Calculated properties

Ni2AgSn2 (P3m1) / OFR2 / enthalpy of formation: -0.14 eV/atom
LiBa4Bi3O12 (Im-3m), -2% uniaxial strain along [111] / HSE06 hybrid DFT / mean atomic volume: 15.1 Å³ per atom